Calculated properties

[DFT-HSE06] baddeleyite-type HfO2, C–Sr complex (C_O–Sr_Hf), ground-state structure at each charge state q (remark: not checked against measurements): change in formation energy at a hydrostatic volume change of -1.5% (charge -2, Fermi level at the valence band top) = 338 meV, change in formation energy at a hydrostatic volume change of +1.5% (charge -2, Fermi level at the valence band top) = -368 meV, change in formation energy at -2% biaxial strain in the (001) plane (charge -2, Fermi level at the valence band top) = 676 meV, change in formation energy at -1% strain under uniaxial stress along [100] (charge -2, Fermi level at the valence band top) = 93 meV, change in formation energy at +1% strain under uniaxial stress along [100] (charge -2, Fermi level at the valence band top) = -120 meV
[transition-state theory on RPBE with r2SCAN+rVV10's prefactor] a single Ir adatom at a B step (with a triangular microfacet), with Sb in every second site of its edge, of Ir(111) (remark: the same calculation in r2SCAN+rVV10 missed its lab check on barriers; the search for paths was incomplete; the adatom is metastable, as it's lower once it enters or rearranges the surface; a saddle lies slightly off the traced path; the added element's arrangement is assumed): rate per path of hopping along the step's foot (100 °C) = 210 s⁻¹
[r2SCAN on r2SCAN+rVV10 geometries] hydroxyl-covered wurtzite-type ZnO(0001) bearing 5.6 bridge-bonded OH groups per square nanometer, C atom (in C2H5; bonded to 2 H and C, and to Zn of the surface) of reacted GaEt3 (split into C4H10Ga (on O) and C2H5 (on Zn)), adsorption density 0.92 nm⁻² (remark: the slab has an unscreened polarization field; other products may be lower): Bader charge of C (ground state) = -0.22 e, Bader charge of C (with the core hole, counting its charge) = -1.11 e, adsorbate's gain of Bader electrons with the core hole (which overstates the charge transfer) = 0.38
[r2SCAN+rVV10] α-cristobalite SiO2(101) with 4.9 OCH3 per nm² and adsorbed BCl3, coverage 0.61 per nm², reacted: split into BCl2 (on O) and CH3Cl (with CH3 from the surface, unbound), 1 B-Cl bond opened (remark: not checked against measurements; other products may be lower): reactive adsorption energy from the gas (negative if exothermic) = -1.25 eV
[DFT (LDA)] P21/c Hf0.5Zr0.5O2 with 6.25% of the cations replaced by Ca, charge-balanced by O vacancies at 3.12% site concentration, epitaxially strained to the (111) plane of the polar phase at +2% biaxial strain, in its own lowest-energy orientation, single Hf15Zr15Ca2O62 SQS (remark: not checked against measurements): energy relative to the polar Pca21 film = -3.3 meV per formula unit
[r2SCAN with HSE06 band edges] cubic SrTiO3 (Pm-3m), Nb on Sr's site, in the growth that favours it most, with chemical potentials relative to the elements of -0.19 eV for Nb and -2.83 eV for Sr (remark: not checked against measurements): formation energy with Fermi level at valence band top (charge +3) = -7.55 eV, formation energy with Fermi level at valence band top (charge +2) = -4.62 eV, formation energy with Fermi level in mid gap = -2.55 eV
[DFT-r2SCAN] interstitial H in amorphous In-W oxide (In:W = 5:1), mean over O sites bonded to 1 In (remark: a learned potential made the glass; not checked against measurements): energy relative to the average O site (charge +1) = 0.12 eV
[G0W0 from r2SCAN + r2SCAN relaxation energies] α-quartz GeO2, substitutional Ce impurity at the Ge site (remark: less sure for a partly filled d or f shell; the host's gap may be too narrow; a doubtful quasiparticle; not converged with the cell's size; not checked against measurements): transition level above valence band (0/-1) = 5.39 eV
[r2SCAN with HSE06 band edges] ordered Hf0.5Zr0.5O2 (Cmmm, #65), Mn on the Zr site (Mn_Zr) (remark: a further charge may be stable; this method missed its lab check): lowest stable charge = -2 e
[PBEsol on HSE06 geometries] zinc-blende InP (F-43m), C on P's site next to a vacancy of P, charge +1, spin 1/2, about Cs symmetry, nucleus: In with 4 P at 2.55 to 2.58 Å, 4.1 Å from the atom with the most spin (remark: this charge is never the stable one): net spin on the atom (in its Voronoi cell) = 0.009 electrons
[r2SCAN on PBEsol geometries] NiSi (Pnma, #62), randomly distributed substitutional Ga on Si sites, 3.1 defects per 100 lattice sites, i.e. 6% of the Si sublattice: rough share of the projected density of states at the Fermi level (on Ni) = 80 %, rough share of the projected density of states at the Fermi level (on Si) = 18 %, rough share of the projected density of states at the Fermi level (on Ga) = 2 %
[DFT-HSE06] monoclinic Ga2O3, Cl–N complex (Cl_O–N_O), charge +1, spin 1/2, on the O site with 3 Ga at a mean 1.91 Å and the O site with 3 Ga at a mean 1.87 Å, about C1 symmetry, nucleus: Ga with 3 O at 1.83 to 1.86 Å and 1 N at 1.90 Å, 1.9 Å from the atom with the most spin (remark: the isotropic part lacks core polarization): isotropic ⁶⁹Ga hyperfine coupling a = -119 MHz, axial ⁶⁹Ga hyperfine coupling b (A∥ = a + 2b) = 2.74 MHz
[r2SCAN+rVV10] F-covered Si0.5Ge0.5(100) surface (2×1, 1 F on each dimer atom), etch step F2(g) → F (on a further Si) + F (on the site's own Si), with the surface's Ge-Si and Si-Ge parted (the first reaction of F2 near the Si-Si back bond of (*Ge)(*Si)SiF2; once the site has reacted with 1 F2), at a site with one Si that starts bonded to F at 1.59, F at 1.59, Si at 2.34 and Ge at 2.38 Å, 1.22 nm² cell (remark: one random arrangement of the alloy): zero-point correction to the adsorption energy before reaction = 0.02 eV, zero-point correction to the reaction energy (from the separated reactants to the product) = 0.07 eV
[DFT (LDA)] wurtzite-type GaN with zinc substituted on 6.25% and tungsten on 2.08% of the cation sites, stress-free, one Ga44Zn3WN48 SQS, homogeneous ferroelectric reversal along the path through the layered-hexagonal nonpolar reference (remark: not checked against measurements): switching barrier = 424.4 meV per formula unit, energy of the reversed state relative to the start, with the dopants left in place = -3.2 meV per formula unit, spontaneous polarization (half the charge switched along c) = 135.6 μC/cm²
[DFT-r2SCAN] non-crystalline In–Ga–Zn oxide with [In]:[Ga]:[Zn] = 1:1:2, H atom (neighbours Ga at 1.62 Å (which has 3 O), Zn at 1.87 Å (3 O); nearest O at 2.76 and 2.91 Å) at an O vacancy holding one H (charge +1; as H on metal; the missing O was bonded to 2 Ga and 1 Zn; nearest metals Ga at 1.7 Å, Zn at 2.1 Å, Ga at 2.4 Å, Zn at 3.5 Å and Zn at 3.6 Å) (remark: such values missed their lab check, which had only other elements; a learned potential made the glass): quadrupole coupling C_Q of ²H = 0.064 MHz, field-gradient asymmetry η = 0.37
[a mean-field microkinetic model on r2SCAN+rVV10//rev-vdW-DF2 (worse than guessing on published processes)] thermal ALD of ZrSi2 on Si-terminated ZrSi2(021) (axes c < a < b) from ZrCpCl3, then SiH4, doses: 10 Pa for 2 s then 100 Pa for 10 s, with 5 s purges (remark: this model missed its lab check; the model has no sink for the precursor's carbon, so any that stays limits growth; no growth of ZrSi2, with solid SiC favoured; that may be false, as this functional puts deposition too far uphill): net Si growth per cycle (100 °C) = 0.00 atoms/nm², net Zr growth per cycle (100 °C) = 0.00 atoms/nm², net Si growth per cycle (200 °C) = 0.00 atoms/nm², net Zr growth per cycle (200 °C) = 0.00 atoms/nm², net Si growth per cycle (300 °C) = 0.00 atoms/nm², net Zr growth per cycle (300 °C) = 0.00 atoms/nm²